Calculated properties

Compound & Space group & Case & Method & Enthalpy of formation [eV per atom] \\
\hline
Ti₃In & I4/mmm & spin-restricted & r2SCAN & -0.2 \\
Sb₄As₃S & Pm & - & r2SCAN+rVV10 & 0.0 \\
SrCaPt & P2₁/c & - & r2SCAN & -0.7 \\
Ni₃Cu₄ & I4/mmm & - & r2SCAN & 0.0 \\
Co₂Ga₂Ge & P3̄m1 & - & r2SCAN+rVV10 & -0.2 \\
Nb₃GaC & Cmcm & - & r2SCAN & -0.6 \\
MnNi₂ & Immm & - & r2SCAN & -0.1 \\
SrO₃ & Aea2 & - & r2SCANh & -1.5 \\
NaBa₄Cd₃ & P4/mmm & - & r2SCAN & -0.3 \\
O3-NaTiO₂ & - & - & r2SCAN+U & -2.7 \\
DySF & P4/nmm & - & r2SCAN+rVV10 & -3.4 \\
MoGeSi & P4/nmm & - & r2SCAN & -0.3 \\
Li₅ScO₄ & Pbca & - & r2SCAN & -2.4 \\
LaHg2Bi & P4/mmm & - & PBEsol & -0.6 \\
LaRhP & I4₁md & - & r2SCAN & -1.4 \\
BaBS3 & Pnnm & - & r2SCAN+rVV10 & -1.2 \\